{"compound": "amorphous InGaZnO4 generated with a cooling rate of 3 K/ps", "system": "O atom (neighbours Ga at 1.88 Å (which has 4 O), Ga at 2.00 Å (3 O), Zn at 2.08 Å (4 O), Zn at 2.30 Å (4 O); 2.47 Å from the defect) at an O vacancy (charge 0; the missing O was bonded to 2 Ga and 2 Zn; nearest metals Ga at 1.5 Å, Zn at 1.8 Å, Zn at 1.9 Å, Ga at 2.4 Å and Zn at 3.5 Å)", "method": "HSE06 on r2SCAN geometries", "remark": "such values missed their lab check; a learned potential made the glass; the sign means little, as η is near 1", "quadrupole coupling C_Q of ¹⁷O [MHz]": 1.98, "field-gradient asymmetry η": 0.97}
{"compound": "Ga-Zn-O in the amorphous phase (Ga:Zn at. ratio 1:2)", "system": "O atom (bonded to 2 Ga and 1 Zn at 1.82 to 1.98 Å) (the higher in coupling of 2 such), sample 1, generated by quenching, no defect introduced", "method": "r2SCAN", "remark": "such values missed their lab check; a learned potential made the glass", "quadrupole coupling C_Q of ¹⁷O [MHz]": 6.06, "field-gradient asymmetry η": 0.31}
{"compound": "In-Zn-O in the amorphous phase (In:Zn at. ratio 1:2)", "system": "O atom (bonded to 3 In and 1 Zn; 3.27 Å from the defect) at an O vacancy (charge +2; the missing O was bonded to 4 In; nearest metals In at 2.1 Å, In at 2.2 Å, In at 2.4 Å, In at 2.8 Å and Zn at 3.0 Å)", "method": "LAK on r2SCAN geometries", "remark": "such values missed their lab check; a learned potential made the glass; includes a lasting rearrangement of the glass", "quadrupole coupling C_Q of ¹⁷O [MHz]": 2.45}
{"compound": "Ga-Zn-O in the amorphous phase (Ga:Zn at. ratio 1:5)", "system": "O atom (bonded to 4 Zn at 1.93 to 2.08 Å), sample 2, generated by quenching, no defect introduced", "method": "r2SCAN", "remark": "such values missed their lab check; a learned potential made the glass", "quadrupole coupling C_Q of ¹⁷O [MHz]": -2.03, "field-gradient asymmetry η": 0.87}
{"compound": "amorphous InGaZnO_x (In/Ga/Zn molar ratio 2/1/1)", "system": "O atom (bonded to 2 In and 1 Ga; 2.56 Å from the defect) at interstitial H (charge +1; as a hydroxyl; nearest metals In at 2.7 Å, In at 2.7 Å, In at 2.8 Å, In at 3.2 Å and Ga at 3.4 Å)", "method": "LAK on r2SCAN geometries", "remark": "such values missed their lab check; a learned potential made the glass", "quadrupole coupling C_Q of ¹⁷O [MHz]": 4.58}
{"compound": "amorphous In-Ga-Zn oxide (In:Ga:Zn = 2:1:2)", "system": "O atom (bonded to 2 Ga and 2 Zn; to 2 Ga and 1 Zn without the defect; 2.89 Å from the defect) at an O vacancy (charge 0; the missing O was bonded to 1 In and 2 Ga; nearest metals Ga at 1.2 Å, In at 1.9 Å, Ga at 2.1 Å, Ga at 3.3 Å and Zn at 3.4 Å)", "method": "HSE06 on r2SCAN geometries", "remark": "such values missed their lab check; a learned potential made the glass; it may ionize in a larger cell", "quadrupole coupling C_Q of ¹⁷O [MHz]": -3.41}
{"compound": "amorphous InGaZnO_x (In/Ga/Zn molar ratio 4/1/1)", "system": "O atom (bonded to 2 In and 2 Zn; 2.63 Å from the defect) at an O vacancy holding two H (charge 0; as two H on metals; the missing O was bonded to 2 In, 1 Ga and 1 Zn; nearest metals Ga at 2.0 Å, In at 2.4 Å, Zn at 2.4 Å, In at 2.5 Å and In at 3.2 Å)", "method": "HSE06 on r2SCAN geometries", "remark": "such values missed their lab check; a learned potential made the glass", "quadrupole coupling C_Q of ¹⁷O [MHz]": 3.12}
{"compound": "In-Zn-O in the amorphous phase (In:Zn at. ratio 1:1)", "system": "O atom (bonded to 3 In and 1 Zn; 2.92 Å from the defect) at an O vacancy holding one H (charge -1; as H on metal; the missing O was bonded to 3 In and 1 Zn; nearest metals In at 1.7 Å, In at 2.3 Å, In at 2.5 Å, In at 2.5 Å and Zn at 3.5 Å)", "method": "LAK on r2SCAN geometries", "remark": "such values missed their lab check; a learned potential made the glass; it may ionize in a larger cell; metals trap two of the electrons, and in HSE06 such forms are almost never as stable as charge +1; the sign means little, as η is near 1", "quadrupole coupling C_Q of ¹⁷O [MHz]": -2.57}
{"compound": "amorphous InGaZnO_x (In/Ga/Zn molar ratio 5/1/3)", "system": "O atom (bonded to 3 In at 2.04 to 2.14 Å), sample 4, generated by quenching, no defect introduced", "method": "r2SCAN with semicore states", "remark": "such values missed their lab check; a learned potential made the glass; the sign means little, as η is near 1", "quadrupole coupling C_Q of ¹⁷O [MHz]": 4.23}
{"compound": "amorphous InGaZnO_x (In/Ga/Zn molar ratio 1/2/1)", "system": "O atom (bonded to 1 In, 1 Ga and 1 Zn at 1.79 to 2.11 Å), sample 1, generated by quenching, no defect introduced", "method": "r2SCAN", "remark": "such values missed their lab check; a learned potential made the glass", "quadrupole coupling C_Q of ¹⁷O [MHz]": 6.06, "field-gradient asymmetry η": 0.18}
{"compound": "amorphous InGaZnO_x (In/Ga/Zn molar ratio 4/2/3)", "system": "O atom (bonded to 2 In and 2 Zn; 3.10 Å from the defect) at interstitial H (charge -1; as H on metal; nearest metals In at 1.7 Å, In at 2.1 Å, Zn at 2.9 Å, Ga at 3.0 Å and In at 3.1 Å)", "method": "LAK on r2SCAN geometries", "remark": "such values missed their lab check; a learned potential made the glass; usually not the lowest form at this charge", "quadrupole coupling C_Q of ¹⁷O [MHz]": 2.32}
{"compound": "amorphous InGaZnO_x (In/Ga/Zn molar ratio 1/1/4)", "system": "O atom (neighbours Ga at 1.90 Å (which has 4 O), Zn at 1.94 Å (4 O), Zn at 1.98 Å (3 O), Zn at 2.06 Å (4 O); 3.45 Å from the defect) at an O vacancy (charge 0; the missing O was bonded to 4 Zn; nearest metals Zn at 1.5 Å, Zn at 1.8 Å, Zn at 1.9 Å, Zn at 2.8 Å and Zn at 3.3 Å)", "method": "LAK on r2SCAN geometries", "remark": "such values missed their lab check; a learned potential made the glass", "quadrupole coupling C_Q of ¹⁷O [MHz]": -1.14, "field-gradient asymmetry η": 0.49}
{"compound": "amorphous Ga2O3", "system": "O atom (bonded to 3 Ga; to 4 Ga without the defect; 3.40 Å from the defect) at interstitial H (charge -1; as a hydroxyl; nearest metals Ga at 2.4 Å, Ga at 2.4 Å, Ga at 2.8 Å, Ga at 3.0 Å and Ga at 3.3 Å)", "method": "HSE06 on r2SCAN geometries", "remark": "such values missed their lab check; a learned potential made the glass; metals trap two of the electrons, and in HSE06 such forms are almost never as stable as charge +1; includes a lasting rearrangement of the glass", "quadrupole coupling C_Q of ¹⁷O [MHz]": 5.33}
{"compound": "In-Zn-O in the amorphous phase (In:Zn at. ratio 1:3)", "system": "O atom (bonded to 1 In and 3 Zn; 3.13 Å from the defect) at an O vacancy holding one H (charge +1; as H on metal; the missing O was bonded to 1 In and 3 Zn; nearest metals Zn at 1.9 Å, Zn at 2.0 Å, In at 2.3 Å, Zn at 2.4 Å and Zn at 3.1 Å)", "method": "HSE06 on r2SCAN geometries", "remark": "such values missed their lab check; a learned potential made the glass", "quadrupole coupling C_Q of ¹⁷O [MHz]": -1.23}
{"compound": "amorphous InGaZnO_x (In/Ga/Zn molar ratio 1/1/2)", "system": "O atom (bonded to 2 In and 1 Zn at 1.91 to 2.26 Å), sample 1, generated by quenching, no defect introduced", "method": "r2SCAN with semicore states", "remark": "such values missed their lab check; a learned potential made the glass", "quadrupole coupling C_Q of ¹⁷O [MHz]": 3.69}
{"compound": "amorphous In-Ga oxide (In:Ga = 3:1)", "system": "O atom (bonded to 4 In; 3.22 Å from the defect) at interstitial H (charge +1; as a hydroxyl; nearest metals In at 2.7 Å, In at 2.8 Å, In at 2.8 Å, Ga at 3.0 Å and In at 3.2 Å)", "method": "LAK on r2SCAN geometries", "remark": "such values missed their lab check; a learned potential made the glass; includes a lasting rearrangement of the glass", "quadrupole coupling C_Q of ¹⁷O [MHz]": 1.95}
{"compound": "amorphous InGaZnO_x (In/Ga/Zn molar ratio 3/1/1)", "system": "O atom (bonded to 2 In and 1 Ga; 2.87 Å from the defect) at an O vacancy (charge 0; the missing O was bonded to 1 In and 2 Ga; nearest metals Ga at 1.6 Å, In at 1.7 Å, Ga at 2.4 Å, Zn at 2.6 Å and In at 3.4 Å)", "method": "LAK on r2SCAN geometries", "remark": "such values missed their lab check; a learned potential made the glass", "quadrupole coupling C_Q of ¹⁷O [MHz]": 4.13}
{"compound": "amorphous InGaZnO_x (In/Ga/Zn molar ratio 5/1/6)", "system": "O atom (bonded to 2 In and 2 Zn; 3.49 Å from the defect) at interstitial H (charge +1; as a hydroxyl; nearest metals Zn at 2.2 Å, Zn at 2.3 Å, Zn at 2.4 Å, In at 2.8 Å and In at 2.9 Å)", "method": "HSE06 on r2SCAN geometries", "remark": "such values missed their lab check; a learned potential made the glass", "quadrupole coupling C_Q of ¹⁷O [MHz]": -2.70}
{"compound": "amorphous InGaZnO_x (In/Ga/Zn molar ratio 3/1/2)", "system": "O atom (bonded to 1 Ga and 3 Zn; 3.12 Å from the defect) at an O vacancy (charge 0; the missing O was bonded to 2 In, 1 Ga and 1 Zn; nearest metals Ga at 1.5 Å, In at 1.9 Å, Zn at 2.0 Å, In at 2.6 Å and Ga at 3.0 Å)", "method": "LAK on r2SCAN geometries", "remark": "such values missed their lab check; a learned potential made the glass; the sign means little, as η is near 1", "quadrupole coupling C_Q of ¹⁷O [MHz]": -2.76}